DFT results

Within PBE+D3(BJ), Mg4I3Br5 (Cm) is found to have a static relative permittivity of 7. Li8S3O (Pm-3m) was studied in r2SCAN meta-GGA, where its static relative permittivity equals 11. Within DFT (PBEsol), Cu2IBr (P-4m2) (remark: doubtful: differences from other cells or methods may come from unequal k-meshes, smearings or other settings) is found to have a static relative permittivity of 9. Within DFT (PBEsol), tetragonal Hf1 O8 Si2 Sn1 (No. 119) is found to have a static relative permittivity of 12. YAlO3 (R32) was studied in DFT (PBE), where its static relative permittivity equals 19. Experiment gives YAlO3 (phase not stated) a static permittivity of 16 (77 K, at 10 GHz). cubic Ba1 Cl1 Na1 O6 Sr1 (No. 216) was studied in DFT (PBEsol) (remark: doubtful), where its static relative permittivity equals 13. Within DFT (PBEsol), TiO2 (P6222) is found to have a static relative permittivity of 8. Experimentally, TiO2 (rutile, P42/mnm) has a static permittivity of 173 (single crystal, along the principal crystal axis). cubic Ba2 Cl1 Na1 O6 (No. 225) was studied in DFT (PBEsol) (remark: doubtful), where its static relative permittivity equals 12.